Calculated properties

| Formula | Symmetry | Case | Functional | Remark | Result |
|---|---|---|---|---|---|
| diamond (C) | - | aluminum-nitrogen pair (Al(C)–N(C)), charge +1, spin 1/2, about Cs symmetry, nucleus: C with 4 C at 1.50 to 1.56 Å, 1.5 Å from the atom with the most spin, mean of 2 alike | DD-PBE0 on HSE06 geometries | probably depends on the cell's size | isotropic ¹³C hyperfine coupling a -5.39 MHz; axial ¹³C hyperfine coupling b (A∥ = a + 2b) 2.07 MHz; net spin on the atom (in its Voronoi cell) 0.009 electrons |
| 3C-SiC | F-43m | Be on Si's site, 3C polytype, charge -1, spin 1/2, about C3v symmetry, nucleus: C with 3 Si at 1.86 Å, with the most spin | PBEsol on HSE06 geometries | - | isotropic ¹³C hyperfine coupling a 52.3 MHz; axial ¹³C hyperfine coupling b (A∥ = a + 2b) 40.9 MHz; net spin on the atom (in its Voronoi cell) 0.450 electrons |
| alpha-Al2O3 | R-3c, no. 167 | carbon-zinc pair (C(O)–Zn(Al)), charge +2, spin 1/2, about C1 symmetry, nucleus: C with 2 O at 1.41 to 1.42 Å, 1 Zn at 2.11 Å and 1 Al at 2.18 Å, part of the defect and with the most spin | HSE06 | - | isotropic ¹³C hyperfine coupling a 109 MHz; axial ¹³C hyperfine coupling b (A∥ = a + 2b) 70.8 MHz; net spin on the atom (in its Voronoi cell) 0.602 electrons; net s spin on the atom (in its PAW sphere) 0.027 electrons; net p spin on the atom (in its PAW sphere) 0.356 electrons |
| 2H-AlN | - | carbon-titanium pair (C(N)–Ti(Al)), charge -1, spin 1/2, about Cs symmetry, nucleus: C with 3 Al at 1.89 to 1.92 Å and 1 Ti at 1.93 Å, part of the defect, 1.93 Å from the atom with the most spin | PBEsol on HSE06 geometries | - | isotropic ¹³C hyperfine coupling a -10.0 MHz; axial ¹³C hyperfine coupling b (A∥ = a + 2b) 1.34 MHz; net spin on the atom (in its Voronoi cell) -0.017 electrons |
| sinoite (Si2N2O) | - | carbon-carbon pair (C(N)–C(N)), charge -1, spin 1/2, about C1 symmetry, nucleus: C with 3 Si at 1.75 to 1.76 Å, part of the defect, 2.82 Å from the atom with the most spin | DD-PBE0 on HSE06 geometries | - | isotropic ¹³C hyperfine coupling a 53.1 MHz; axial ¹³C hyperfine coupling b (A∥ = a + 2b) 15.2 MHz; net spin on the atom (in its Voronoi cell) 0.166 electrons |
| monoclinic HfO2 | - | carbon-tungsten pair (C(O)–W(Hf)), charge +1, spin 1/2, on the O site with 4 Hf at a mean 2.20 Å, about C1 symmetry, nucleus: C with 1 W at 1.91 Å and 3 Hf at 2.33 to 2.44 Å, part of the defect and with the most spin | r2SCAN on HSE06 geometries | this charge is never the stable one; in a test radical the isotropic part was over 25% off the all-electron value | isotropic ¹³C hyperfine coupling a 87.8 MHz; axial ¹³C hyperfine coupling b (A∥ = a + 2b) 57.4 MHz |
| monoclinic ZrO2 | P21/c, no. 14 | aluminum-carbon pair (Al(Zr)–C(O)), charge +2, spin 1/2, on the O site with 3 Zr at a mean 2.09 Å, about C1 symmetry, nucleus: C with 2 O at 1.34 to 1.38 Å, 1 Al at 1.94 Å and 1 Zr at 2.63 Å, part of the defect and with the most spin | HSE06 | - | isotropic ¹³C hyperfine coupling a 54.3 MHz; axial ¹³C hyperfine coupling b (A∥ = a + 2b) 52.9 MHz; net spin on the atom (in its Voronoi cell) 0.521 electrons; net s spin on the atom (in its PAW sphere) 0.017 electrons; net p spin on the atom (in its PAW sphere) 0.261 electrons |
| HfZrO4 | Pc, no. 7 | carbon-lanthanum pair (C(O)–La(Hf)), polar orthorhombic phase, Hf and Zr in alternate (001) planes, charge 0, spin 1/2, on the O site with 2 Hf and 2 Zr at a mean 2.19 Å, about C1 symmetry, nucleus: C with 1 O at 1.40 Å, 2 Zr at 2.15 to 2.59 Å, 1 Hf at 2.17 Å and 1 La at 2.58 Å, part of the defect and with the most spin | r2SCAN on HSE06 geometries | this charge is never the stable one; in a test radical the isotropic part was over 25% off the all-electron value | isotropic ¹³C hyperfine coupling a 89.2 MHz; axial ¹³C hyperfine coupling b (A∥ = a + 2b) 57.2 MHz |